{"compound": "NbSiC2", "space_group": "#31", "system": "neutral carbon vacancy (next to 3 Nb and 1 Si), 32-atom simulation cell, with respect to the elemental phases", "method": "PET-OMAD-S (machine-learned potential)", "E_f [eV]": 1.05}
{"compound": "In2AsSb", "space_group": "Pmc21", "system": "neutral Sb vacancy, 32-atom cell, from the pure elements", "method": "r2SCAN", "remark": "doubtful", "E_f [eV]": 2.43}
{"compound": "Sr2Ga2Ge", "space_group": "#12", "system": "neutral krypton at an interstitial site, 30-atom simulation cell, with respect to the elemental phases", "method": "LDA", "remark": "doubtful: it includes the strain energy of another functional's geometry", "E_f [eV]": 2.39}
{"compound": "Al6P3AsSb2", "space_group": "P3m1", "system": "neutral P-on-Al antisite (site 1 of 6), 48-atom cell, from the pure elements", "method": "TPSS", "remark": "doubtful: it includes the strain energy of another functional's geometry", "E_f [eV]": 1.32}
{"compound": "HfMoN", "space_group": "P3m1", "system": "neutral Hf vacancy, 27-atom cell, from the pure elements", "method": "TPSS", "remark": "doubtful: it includes the strain energy of another functional's geometry", "E_f [eV]": 3.94}
{"compound": "Ca2Ir4Ga3Al", "space_group": "#115", "system": "neutral calcium vacancy, 30-atom simulation cell, with respect to the elemental phases", "method": "PET-OMat-S (machine-learned potential)", "E_f [eV]": 3.85}
{"compound": "Ag2Al", "space_group": "P-62m", "system": "neutral Al-on-Ag antisite (12-fold site), 27-atom cell, Al-rich", "method": "r2SCAN", "E_f [eV]": 0.48}
{"compound": "CsAuCdSe2", "space_group": "C2/m", "system": "neutral Se vacancy, 30-atom cell, from the pure elements", "method": "r2SCAN", "E_f [eV]": 1.96}
{"compound": "Ga2TeS", "system": "neutral gallium vacancy (next to 1 Ga and 3 S) in a sheet, 48-atom simulation cell, with respect to the elemental phases", "method": "r2SCAN", "remark": "doubtful", "E_f [eV]": 2.81}
{"compound": "KNa2ScBr6", "space_group": "#146", "system": "neutral bromine vacancy (next to 1 Sc), 40-atom simulation cell, with respect to the elemental phases", "method": "PET-OMat-S+D3(BJ) (machine-learned potential)", "E_f [eV]": 3.14}
{"compound": "CaAgAl6", "space_group": "#123", "system": "neutral aluminum vacancy (5-fold site), 32-atom simulation cell, with respect to the elemental phases", "method": "SevenNet-l3i5 (machine-learned potential)", "E_f [eV]": 0.76}
{"compound": "Mg15Sb", "space_group": "#187", "system": "neutral antimony-on-magnesium antisite defect (site 2 of 5), Sb-rich environment, 48 atoms per supercell", "method": "r2SCAN", "remark": "doubtful", "E_f [eV]": -0.44}
{"compound": "AgZn4", "space_group": "C2/m", "system": "neutral Zn-on-Ag antisite, 30-atom cell, Zn-rich", "method": "HSE06", "remark": "doubtful: it includes the strain energy of another functional's geometry", "E_f [eV]": 0.34}
{"compound": "Ga7As2Sb5", "space_group": "#8", "system": "neutral antimony vacancy (site 1 of 5), 42-atom simulation cell, with respect to the elemental phases", "method": "MS-PBEl", "remark": "doubtful: it includes the strain energy of another functional's geometry", "E_f [eV]": 2.39}
{"compound": "Ti4V3C2N5", "space_group": "P-1", "system": "neutral V vacancy (next to 2 C and 4 N), 28-atom cell, from the pure elements", "method": "MS1", "remark": "doubtful: it includes the strain energy of another functional's geometry", "E_f [eV]": 2.45}
{"compound": "LiPdH", "space_group": "#123", "system": "neutral oxygen at an interstitial site, 48-atom simulation cell, with respect to the elemental phases", "method": "SevenNet-0 (machine-learned potential)", "E_f [eV]": -1.41}